Crystal; System; Method; Remark; Result
monoclinic hafnium dioxide; Al(Hf)–Li(i) center, charge +1, spin 1/2, about C1 symmetry, nucleus: O with 3 Hf at 2.05 to 2.12 Å, 4.93 Å from the atom with the most spin; PBEsol on HSE06 geometries; the sign means little, as η is near 1; quadrupole coupling eQVzz/h of ¹⁷O -0.46 MHz
α-aluminium oxide; C(Al)–Zn(Al) center, charge +3, spin 3/2, about C3 symmetry, nucleus: O with 4 Al at 1.83 to 2.04 Å, 2.72 Å from the atom with the most spin, mean of 3 alike; r2SCAN on HSE06 geometries; "a state with opposed spins is lower; the ground state is unsure"; "quadrupole coupling eQVzz/h of ¹⁷O 1.45 MHz; net spin on the atom (in its Voronoi cell) 0.038 electrons"